DFT results

amorphous SiO2 bearing 4.1 silicon-bound CH3 groups per square nanometer, N atom (in a molecule with no bond to the surface; bonded to 2 C and Sn; one of 4 alike) of intact adsorbed Sn(NMe2)4, at a coverage of 0.69/nm² | HSE06 ΔSCF on r2SCAN+rVV10 geometries (remark: not checked against measurements; one small patch, and a learned potential made the glass) | shift in N 1s binding energy from that of N bonded to 2 C and Sn in tetrakis(dimethylamido)tin(IV) vapour -0.61 eV
H2O2-mediated oxidation of the Si–Si bond of SiH(GeH3)(SiH3)-SiH3 (a molecular model of SiGe) in water, 1 M etchant, +3 explicit H2O, multi-step oxidation | r2SCAN-D4/SMD//B3LYP-D4 (remark: this method missed its lab check; the change with temperature is unreliable) | base-10 logarithm of the per-bond Eyring rate in s⁻¹ at 80 °C and an etchant concentration of 1 mol L⁻¹ -2.0
adsorbed AlI(CH3CH(CH2)CH3)2 on the aluminum-terminated (110) surface of Al3Ti | r2SCAN+rVV10//rev-vdW-DF2 (remark: the same calculation in rev-vdW-DF2 missed its lab check on binding energies; some starts fell apart, so it may be short-lived) | G_ads (harmonic), 10 Pa, 200 °C -0.10 eV | G_ads (harmonic), 10 Pa, 300 °C 0.20 eV | G_ads (harmonic), 10 Pa, 400 °C 0.50 eV
reaction Si2H6* → SiH3SiH2* + H* on Si-terminated ZrSi2(021) (axes c < a < b) | harmonic transition-state theory on r2SCAN+rVV10//rev-vdW-DF2 (remark: the same calculation in rev-vdW-DF2 missed its lab check on barriers; a pose with a barely broken bond is lower) | decadic logarithm of the forward rate coefficient in s⁻¹ at 200 °C 12.0 | decadic logarithm of the forward rate coefficient in s⁻¹ at 300 °C 12.0 | decadic logarithm of the forward rate coefficient in s⁻¹ at 400 °C 12.1